Computed values

formula & space group & functional & result \\
\hline
LaIr2GaSi & P4/nmm & r²SCAN & Ga 4s orbital occupancy per atom 1.1; occupied Ga 4s band center relative to the Fermi level -6.95 eV; Ga 4p orbital occupancy per atom 2.0; occupied Ga 4p band center relative to the Fermi level -3.80 eV; Si 3p orbital occupancy per atom 2.8; occupied Si 3p band center relative to the Fermi level -4.33 eV \\
KAcHfO4 & I4mm & r2SCAN + SOC & valence-band spin-splitting energy 81 meV; spin-splitting energy ΔE (CB) 0.00 meV \\